Simulation summary

| formula | theory | remark | result |
|---|---|---|---|
| Ag(001) coating on HfC(001) (rock salt structure) | r²SCAN+rVV10 | - | W$_{sep}$ 1.60 J/m2; adhesion energy W$_{ad}$ (capped at twice the metal's surface energy) 1.60 J/m2; equilibrium wetting angle θ$_{eq}$ 76 degrees; interfacial spacing d 2.45 angstrom |
| Ca on top of 4H-SiC(0001) | r²SCAN with HSE06 band edges | this method failed its lab check | electron injection barrier 1.00 eV; hole injection barrier 2.14 eV |
| monoclinic AlNbO$_{4}$(001) covered by tetragonal AlInAs$_{2}$(001) [zincblende (100)] | r²SCAN+rVV10 with HSE06 band edges | - | valence band offset ΔE$_{v}$ (positive if lower in the substrate) 4.05 eV; conduction band offset ΔE$_{c}$ (positive if lower in the substrate) 0.34 eV |
| CsCl-type LiTl(100) on tetragonal CdGeAs$_{2}$(110) | r²SCAN+rVV10 with HSE06 band edges | this method failed a lab check: a barrier's change between two metals on one substrate | electron injection barrier -0.06 eV; hole injection barrier 0.51 eV |